bare (001) surface of C54-TiSi2, surface Ti atom (bonded to 2 H and 8 Si, and to Si of the adsorbate; 0.1 Å above the adsorbate-free surface's top heavy atom) beside reacted trisilylamine (split into H8NSi3 (on Si and Ti) and H (on Si and Ti)), surface coverage 0.64 nm⁻² / PBEsol ΔSCF on r2SCAN+rVV10 geometries (remark: its lab check passed, but had no case like this; the thin slab distorts; the surface is metastable, as it has a lower form; its calibration, in a metal, may not carry over; other products may be lower) / Ti 2p3/2 XPS peak position on a Fermi-referenced binding-energy scale calibrated with one measured line 453.97 eV
Hf in place of one Al atom 4.4 Å below the Al/Ir-terminated IrAl(110) surface / rev-vdW-DF2 / h_Hf above the clean-surface top atomic plane -4.32 Å / deviation of the hafnium atom from the regular lattice position 0.07 Å / Hf–Ir NN distance 2.63 Å / Hf–Al NN distance 2.99 Å / Bader charge on Hf 1.62 e / Δr_max (host atoms) 0.15 Å
Au (space group Fm-3m), Pd on Au's site at the coherent twin boundary on (111) / r2SCAN (VASP) (remark: this method missed its lab check) / change in fault energy per 1% of sites, estimated for a dilute random solid solution 1.2 mJ/m²
Ta(NMe2)5 adsorbed on amorphous Al2O3 with 7.2 F per nm², adsorbed without dissociation, 0.45/nm² / ωB97M-V//r2SCAN+rVV10 (remark: not checked against measurements; partly dissociated, with a bond stretched by over 18%; one small patch, and a learned potential made the glass; the surface is metastable, as it has a lower form; a bond of the surface opens) / Ead (negative values indicate attraction to the surface) -2.28 eV
gas-phase reaction LaCl2(NH2) → LaCl2 + NH2 / a collision-limit estimate on ωB97M-V//PBE0-D3(BJ) (remark: not checked against measurements) / log₁₀ of the upper-bound high-pressure-limit rate coefficient in s⁻¹ at 200 °C -29.4 / log₁₀ of the upper-bound high-pressure-limit rate coefficient in s⁻¹ at 300 °C -21.2 / log₁₀ of the upper-bound high-pressure-limit rate coefficient in s⁻¹ at 400 °C -15.5
pristine rutile TiO2(110) after adsorption of 2.6 HCl/nm², surface unit cell of 1.15 nm² / r2SCAN+rVV10 (remark: sensitive to the slab's thickness) / mean Bader charge before modification of surface O bonded to 1 H of the added atoms -1.04 e / mean QTAIM (Bader) atomic charge of surface O in the modified surface, 1 added H attached -1.23 e / starting mean length of the surviving O–Ti back bonds at surface O to which 1 added H will be bonded 1.818 Å / avg. O-Ti back bond length, modified surface, intact bonds, surface O with 1 added H 2.001 Å
the gas-phase reaction SiBrI3 → SiBrI2 + I / r2SCAN-D4//PBE0-D3(BJ) / reaction enthalpy at 298 K 256.9 kJ/mol
alpha-Ti3AlC2 / r2SCAN + Boltzmann transport (remark: this method missed its lab check) / a-axis phonon-limited resistivity at 373 K 16.6 μΩ·cm / electrical resistivity due to phonon scattering at 373 K, current along c 86.0 μΩ·cm / ρph,avg at 373 K (average over directions) 22.7 μΩ·cm
CHC adsorbed on Al-terminated Al3Ti(110) / RPBE//rev-vdW-DF2 (remark: the same calculation in rev-vdW-DF2 missed its lab check) / energy of formation from CH4(g) and H2(g) 3.69 eV
c-Si, substitutional sulfur dopant, charge state +2, free-carrier scattering neglected, defect concentration 1 × 10²⁰ cm⁻³, T = 300 K, RTA / HSE06 (partly with r2SCAN force constants) + T-matrix and Boltzmann transport (remark: the same calculation in r2SCAN missed its lab check on dopants that give free carriers; from a small supercell, whose images affect the defect strongly) / vibrational frequency below which modes carry 50% of the phonon heat flux 2.1 THz / mean free path below which phonons carry 50% of the heat 1100 nm
amorphous InGaZnO4 of low density (4.75 g/cm³), O atom (bonded to 2 In and 1 Zn; 3.14 Å from the defect) at an O vacancy holding one H (charge +1; as H on metal; the missing O was bonded to 2 Ga and 1 Zn; nearest metals Zn at 2.0 Å, Ga at 2.5 Å, Ga at 3.3 Å, In at 3.6 Å and In at 3.7 Å) / r2SCAN (remark: such values missed their lab check; a learned potential made the glass; includes a lasting rearrangement of the glass) / ¹⁷O quadrupole coupling C_Q (eQV_zz/h) 6.03 MHz / ηQ 0.60
amorphous SiO2 with one OH group to six Si (modelled as Si36O75H6), one H2O molecule, at one cell's bottleneck, in a ring of 7 Si and 7 O atoms, centred 1.8 Å from the nearest atom of the undisturbed glass, closest contact H to O 1.76 Å, at the transition state / r2SCAN+rVV10 (remark: the glass is a bond-switching model; a lower path may be missing) / guest harm. vib. freq. (highest, glass fixed) 3610 cm⁻¹ / 2nd highest harmonic eigenfrequency of the guest with the glass immobilised 3450 cm⁻¹ / 3rd highest harmonic normal-mode frequency of the gas species with the glass network fixed 1610 cm⁻¹ / 4th highest guest harmonic frequency in the frozen-host approximation 820 cm⁻¹ / 5th highest guest harmonic frequency in the frozen-host approximation 600 cm⁻¹ / 6th highest guest harmonic frequency in the frozen-host approximation 530 cm⁻¹
a Si dangling bond (backed by three N) with added H near the interface of SiO2 on Si3N4 (model 2), 2.3 Å into the amorphous Si3N4 from interface 1 / r2SCAN (remark: one site in one model; a lower structure may be missing; not checked against measurements) / energy required to remove the H atom to a free neutral atom at fixed defect charge 0 4.06 eV / E_bind of H (isolated-atom reference, positive = stable against loss of the atom), EF at the amorphous Si3N4 VBM 3.39 eV / H binding energy with EF at midgap of a-Si3N4 (free-atom reference, positive = bound) 4.06 eV / E_bind of H (isolated-atom reference, positive = stable against loss of the atom), EF at the amorphous Si3N4 CBM 2.63 eV
a-HfO2 with an OH site density of 6.7 sites/nm², reaction [C2H5O]* + Hf(OtBu)4 → OtBu* + [C2H5O]Hf(OtBu)3 (Hf(OtBu)4 = tetrakis(tert-butoxo)hafnium) at a full inhibitor layer of ethanol (bound by EtOH + OH* → C2H5O* + H2O; 5.9 per nm²), 1.19 nm² surface unit cell / ωB97M-V//r2SCAN+rVV10 (remark: not checked against measurements; from a constrained structure, not a true saddle; one patch of a glass that a learned potential made; the constraint may raise the top) / apparent barrier (transition state vs. separated reactants) 1.62 eV
Ni (space group Fm-3m), (001)[100] shear loading, all other σij = 0 / PBEsol / μ_tot per 1-atom cell (shear strain γ = 14%) 0.61 μB
elementary step Hf(NH2)* + * → Hf* + NH2* on HfN(100) (Hf/N termination) / harmonic transition-state theory on r2SCAN+rVV10//rev-vdW-DF2 (remark: the same calculation in rev-vdW-DF2 missed its lab check on barriers; the program warned about an electronic state) / log10 of the forward rate constant in s⁻¹ at 200 °C -0.4 / log10 of the forward rate constant in s⁻¹ at 300 °C 1.9 / log10 of the forward rate constant in s⁻¹ at 400 °C 3.5 / log10 kb (s⁻¹ per site, unit coverages) at 300 °C 10.9